Calculated properties

| Compound | Symmetry | Case | Theory | ω at 50% κph accumulation (100 nm grains) [cm-1] | ω at 90% κph accumulation (100 nm grains) [cm-1] |
|---|---|---|---|---|---|
| HoBi2O4Cl | P4/mmm | at 600 K | r2SCAN | 71 | 345 |